Simulation summary

formula; system; functional; remark; ¹⁷O quadrupolar coupling constant C_Q [MHz]; asymmetry ηQ of the quadrupole coupling tensor
amorphous InGaZnO4; "O atom (bonded to 3 Ga; 3.04 Å from the defect) at an O vacancy (charge 0; the missing O was bonded to 1 In, 1 Ga and 1 Zn; nearest metals In at 1.6 Å, Ga at 1.7 Å, Zn at 2.2 Å, Zn at 3.0 Å and Ga at 3.6 Å)"; r2SCAN; "such values missed their lab check; a learned potential made the glass"; 6.23; 0.36